Calculated properties

* clean α-Al2O3(0001), surface Al atom (bonded to 3 O and H; 0.3 Å above the adsorbate-free surface's top heavy atom) beside intact adsorbed SiHMe3, at a coverage of 0.73/nm²: r2SCAN on r2SCAN+rVV10 geometries (remark: at best metastable, as a reacted form is lower) ground-state Bader charge of Al 2.45 e, Bader charge of Al with the core hole (hole charge included) 2.86 e